When CdPb3S3Se (R3m, No. 160) (in the unit cell of MgPb3S3Se) is calculated with r2SCAN, the mean distance to the nearest neighbour is 2.894 Å and the mean distance from the Cd site to its 6 nearest neighbours is 2.774 Å.